First-principles data

At the PBE0-D3(BJ)/SMD//B3LYP-D4 level, the aqueous cleavage of the Si-N bond of Si(NH2)2F-NHSiH3 (a cluster model of silicon nitride) by OH⁻ with N(CH3)4⁺ (3 further explicit waters, etchant at 1 mol/L, its parts already together, associative path) (remark: this method missed its lab check; the change with temperature is unreliable; probably overstates the barrier, as another protonated group would leave first; ωB97M-V's Si-N barriers are far below those from measured etch rates) shows a log10 of the pseudo-first-order Eyring rate constant per bond in s⁻¹ at 80 °C and 1 mol/L preassociated etchant of 4.5.